Crystal & Case & Functional & Remark & Lower limit of log10 of the uptake rate on W(110) over that on SiO2 (150 °C) & Upper limit of log10 of the uptake rate on W(110) over that on SiO2 (150 °C) \\
\hline
clean W(110) compared with amorphous SiO2 with an OH density of 4.1 nm⁻² & initial uptake of bis(cyclopentadienyl)dimethylhafnium after the inhibitor acetic acid (100 Pa; a full layer wherever it stays), precursor at 10 Pa & transition-state theory on optB88-vdW//r2SCAN+rVV10 (no better than guessing on published processes) & r2SCAN+rVV10 missed its lab check on sticking probabilities; first steps on ideal surfaces, not a film's selectivity; one patch of a glass that a learned potential made; the limits are for a further step that takes 1 s or no time; the slab has a lower form; this approach missed its lab check on selectivity; uptake on SiO2 may be too low; uptake on W(110) may be too low & -75.1 & -70.0 \\